Simulation summary

crystal; symmetry; system; method; remark; result
monoclinic SnGeSiN4; Pm; +5.4% [010]/[001] shear strain; PET-OMat-S (machine-learned potential); -; "energy difference ΔE with respect to the unstrained lattice 5.318 meV/atom; shearing stress (τ) 2.533 GPa"
TiO2; P3221; +0.8% uniaxial strain along [1-100]; PET-MAD-S 1.6 (machine-learned potential); -; "energy difference ΔE with respect to the unstrained lattice 0.164 meV/atom; uniaxial stress σ (positive in tension) 0.339 GPa"
NbTaSe2S2I4; -; nanosheet, uniaxial strain of +3% in the sheet plane, transverse to the shortest primitive vector, no Poisson relaxation; PET-OMAD-S (machine-learned potential); -; "energy difference ΔE with respect to the unstrained lattice 4.385 meV/atom; uniaxial stress (tension positive) 1.099 N/m"
hexagonal diamond Si; P63/mmc; +2.4% uniaxial strain along [0001], other dimensions held; modified Tersoff (force field); -; "energy difference ΔE with respect to the unstrained lattice 7.239 meV/atom; uniaxial stress σ (positive in tension) 4.736 GPa"
cubic AlB3P4; P-43m; [111] axis strained by +1.5%, remaining dimensions unchanged; GFN1-xTB (tight binding); -; "energy difference ΔE with respect to the unstrained lattice 2.366 meV/atom; uniaxial stress σ (positive in tension) 3.480 GPa"
orthorhombic Li2SiO3; Cmc2_1; (100) plane strained biaxially by -2.4%, remaining dimensions unchanged; rigid-ion Morse (force field); -; "energy difference ΔE with respect to the unstrained lattice 7.948 meV/atom; mean in-plane stress σ∥ (positive = tensile) -5.699 GPa"
tetragonal Ti2SrBaO6; P4mm; uniaxial [110] strain of +0.8%; rigid-ion Morse (force field); doubtful; "energy difference ΔE with respect to the unstrained lattice 0.595 meV/atom; uniaxial stress σ (positive in tension) 1.905 GPa"
orthorhombic tridymite (SiO2); C222_1; +1% isotropic strain within the (001) plane; non-SCC DFTB (tight binding); -; "energy difference ΔE with respect to the unstrained lattice 0.649 meV/atom; mean in-plane stress σ∥ (positive = tensile) 0.752 GPa"